We ran HSE06 hybrid DFT on a neutral Pd vacancy (12-fold site) in Pd6Sb2P in P31m (27-atom cell) and found that its density of states within about 0.4 eV of the Fermi energy is 0.424 states/eV per atom.

When zinc-site cadmium (next to 4 Ca and 4 La) in CaLa2Zn3 in P4/mmm (1 out of 12) is calculated with HSE06 hybrid DFT, the substitutional energy is -0.17 eV.

When ScBi3S6(001) surface in P21/m (t_film = 11.0 Å) is calculated with HSEsol+SOC, the calculated band gap Eg is 1.38 eV.

When a neutral native gold interstitial in Sr2Pd3AuGa4 in P-4m2 (30 atoms/cell) is calculated with r2SCAN meta-GGA, the density of states within about 0.4 eV of the Fermi energy is 0.441 states/eV per atom.

We ran B3LYP on a neutral missing oxygen atom (site 4 of 4) in NaMnO4 in P21/c (24 atoms/cell) (remark: doubtful) and found that its calculated largest energy gap near the Fermi level is 2.246 eV.

When ordered Ga0.75Al0.25N in Pmm2 is calculated with AK13, the calculated largest energy gap near the Fermi level is 3.082 eV and the calculated E_LUMO − E_HOMO is 3.082 eV. As measured, Ga0.75Al0.25N (alloy, amorphous) has an optical gap of 4.1 eV (film, from transmission cutoff near 300 nm, UV-visible transmission).

We ran mBEEF on the (110) surface of ScCoPdAl in F-43m (8.7 Å film) (remark: doubtful: it includes the strain energy of another functional's geometry) and found that its surface energy per unit area is 1.64 J/m².

When the (11-20) surface of Rh2Sn3 in P63/mmc (6.3 Å film) is calculated with r2SCAN+D3(BJ)-ATM, the surface energy per unit area is 1.33 J/m².

When tin-site lead (site 3 of 4) in MgLa2Sn9 in P4/mmm (1 out of 18) is calculated with r2SCAN+D3(BJ), the density of states within about 0.4 eV of the Fermi energy is 0.469 states/eV per atom.

We ran MACE-MPA-0 (machine-learned potential) on CsTl3Cd2Ti2O8 in P-4 and found that its E_f is -1.85 eV per atom.

When Ta2RhC in R-3m is calculated with DFT-LDA, the density of states within about 0.4 eV of the Fermi energy is 0.560 states/eV per atom.

We ran SOGGA11 on Y3GaCu4O8 in C2/m and found that its calculated band gap Eg is 1.45 eV.

When the (0001) surface of Mg3V2O8 in R-3m (13.7 Å film) is calculated with HSE06 hybrid DFT, the surface energy per unit area is 1.69 J/m².

When silver-site indium (site 4 of 5) in Ag5Al3 in R3m (1 out of 20) is calculated with MS1, the density of states within about 0.4 eV of the Fermi energy is 0.279 states/eV per atom.

We ran DFT (PBEsol) on a neutral gallium antisite on the germanium site (site 2 of 3) in La2Cu3GaGe4 in P-4m2 (30 atoms/cell) and found that its density of states within about 0.4 eV of the Fermi energy is 0.280 states/eV per atom.

When BaO4 in C2/c is calculated with vdW-DF-cx, the density of states within about 0.2 eV of the Fermi energy is 1.203 states/eV per atom.